Task: estimate the LDA result for RuPtNi4Si6 in I-42m (remark: doubtful: the cell and its end members may not have kept one structure).
Answer: alloy formation enthalpy from the P-4m2 parent compounds PtNi<sub>2</sub>Si<sub>3</sub> and RuNi<sub>2</sub>Si<sub>3</sub> -2.212 meV per atom